DFT results

orthorhombic Co$_7$Fe$_8$Re (Cmmm, #65), middle pair
functional: DFT (r2SCAN)
shortest Re···Re pair distance d$_{min}$: 4.060 Å

Fr3Bi, (110) film, about 10 Å thick, with Na for the outermost Fr
functional: HISS
work function: 2.98 eV

monoclinic AgPd$_7$ (C2/m, #12)
functional: DFT (r2SCAN)
atomic volume: 15.2 Å³/atom

tetragonal AlAu (P4/nmm, #129), neutral Al vacancy (VAl), 32-atom cell, Al-rich
functional: MACE-MPA-0 (machine-learned potential)
formation enthalpy: 0.87 eV

monoclinic Ga$_2$Se$_3$ (C2/m, #12), neutral Se vacancy (VSe) (site 1 of 3), 30-atom cell
functional: DFT-LDA
computed maximum bandgap in the neighbourhood of the Fermi energy: 0.736 eV
computed HOMO-LUMO gap: 0.736 eV
expt.: undoped Ga2Se3 (phase not stated): band gap = 1.9 eV

orthorhombic OS$_2$W (Cmme, #67)
functional: DFT (r2SCAN)
B$_0$: 35 GPa

orthorhombic Ni$_3$Rh$_2$ (Immm, #71)
functional: hybrid DFT (HSE06)
mean density of states in a window of roughly ±0.2 eV centred on E$_F$: 0.427 states/eV per atom
spin polarisation near the Fermi level: -53.32 %
max. atomic spin moment m$_s$: 1.097 μB

fluorite-type Al$_2$Pt
functional: DFT (PBEsol)
mean density of states in a window of roughly ±0.4 eV centred on E$_F$: 0.388 states/eV per atom

Fr2ScAgCl6 (Fm-3m), (110) surface, 7.3 Å film
functional: HISS+SOC
computed E$_g$ (direct): 5.513 eV

CuC$_4$N$_2$H$_4$Cl$_2$, ultrathin sheet
functional: DFT (r2SCAN)
max. atomic spin moment m$_s$: 0.610 μB

AgBiSF2 (Cmcm), (100) surface, 7.6 Å film
functional: DFT (PBEsol)
IP: 6.13 eV

monoclinic KO$_3$Ru (P2$_1$/c, #14)
functional: hybrid DFT (HSE06)
a: 7.270 Å
lattice parameter b: 5.448 Å
lattice constant c: 11.58 Å
ρ: 3.096 g/cm^3
avg. NN distance r$_{NN}$: 1.956 Å
β (conventional cell): 118.3 deg

monoclinic In$_8$Sn$_3$ (C2/m, #12)
functional: MACE-MPA-0 (machine-learned potential)
remark: doubtful: it relaxed to a cell whose proportions differ from the given one's by over 8%
formation energy: 0.01 eV atom⁻¹

Mg6Ga5Al (Immm)
functional: DFT (PBEsol)
remark: without LO-TO splitting
highest optical phonon frequency at Γ: 269 1/cm

rhombohedral LuNaPo$_2$ (R$\bar{3}$m, #166), (11$\bar{2}$0) surface plane, 4.4 Å film
functional: hybrid DFT (HSE06)
surface energy: 0.33 J/m^2

tetragonal Hf$_4$N$_4$Zr (I4/m, #87), neutral Hf-on-Zr antisite defect (HfZr), 36-atom cell, from the pure elements
functional: DFT (r2SCAN)
formation enthalpy: 0.25 eV

hexagonal Co$_5$Ni (P$\bar{6}$2m, #189), (10$\bar{1}$0) surface plane, 14.8 Å film
functional: BEEF-vdW
work function: 4.57 eV

Ca3Ga2Ge4 (C2/m)
functional: DFT (PBEsol)
lowest Γ-point phonon frequency excluding acoustic modes (imaginary reported as negative): 55.99 1/cm

monoclinic HgMgSe$_2$ (Cm, #8)
functional: DFT (r2SCAN)
computed E$_g$ (direct): 1.022 eV

tetragonal Bi$_2$O$_2$Sr$_5$ (P4/mmm, #123), Cl-on-O substitution (ClO), 1 in 8
functional: hybrid DFT (HSE06)
remark: doubtful: it includes the strain energy of another functional's geometry
ΔE$_{sub}$: 2.10 eV

Hf4MoPd3 (P4/mmm), (110) surface, 11.5 Å film
functional: PET-OMAD-S (machine-learned potential)
surface energy: 1.74 J/m^2

tetragonal As$_4$PSn$_5$ (I4/mmm, #139), (100) surface plane, 8.0 Å film
functional: DFT (r2SCAN)
surface energy: 0.48 J/m^2

AlCl4Ga (#14)
functional: SevenNet-l3i5 (machine-learned potential)
formation energy: -1.34 eV atom⁻¹

orthorhombic Cr$_5$MnRh$_6$ (Cmmm, #65), Cu-on-Cr substitution (CuCr) (site 3 of 3), 1 in 15
functional: DFT (r2SCAN)
remark: not the ground state
mean density of states in a window of roughly ±0.4 eV centred on E$_F$: 1.041 states/eV per atom
spin polarisation near the Fermi level: 26.25 %
net magnetic moment of the simulation cell (spin only): 42.43 μB
max. atomic spin moment m$_s$: 3.584 μB

monoclinic HfN$_6$NbTi$_4$ (Pm, #6), neutral N vacancy (VN) (next to 1 Hf and 5 Ti), 24-atom cell
functional: DFT (r2SCAN)
mean outward relaxation of the nearest neighbours around the defect: 0.056 Å
greatest distance moved by any host atom: 0.108 Å

hexagonal CrHf$_4$N$_3$ (P6$_3$/mmc, #194), C-on-N substitution (CN) (site 2 of 2), 5.56% C
functional: DFT (PBEsol)
a: 3.156 Å
lattice constant c: 24.36 Å
average distance from the dopant site to its 6 nearest neighbors: 2.244 Å
relative variation of the volume per atom: 0.215 %

orthorhombic Cs$_2$RbS$_2$Se$_2$Ta (Fmm2, #42)
functional: DFT (PBEsol)
formation energy: -1.19 eV atom⁻¹

LiH2N (C2/c)
functional: HSE06+D3
CBM effective mass: 0.56 m0

orthorhombic Bi$_4$Hf$_3$Ti (Pmmn, #59), neutral Hf vacancy (VHf) (next to 5 Bi, 3 Hf and 1 Ti), 32-atom cell
functional: r2SCAN+D3(BJ)
mean density of states in a window of roughly ±0.4 eV centred on E$_F$: 0.709 states/eV per atom

K2Cu2Si3C (I4mm)
functional: hybrid DFT (HSE06)
formation energy: 0.63 eV atom⁻¹

monoclinic GaN$_8$ScY$_6$ (P2/m, #10), neutral N vacancy (VN) (site 1 of 4), 32-atom cell
functional: DFT (r2SCAN)
mean outward relaxation of the nearest neighbours around the defect: 0.016 Å
greatest distance moved by any host atom: 0.574 Å

tetragonal Pd$_2$W (I4/mmm, #139), neutral Pd vacancy (VPd), 27-atom cell, Pd-rich
functional: PET-OMat-S (machine-learned potential)
formation enthalpy: 2.17 eV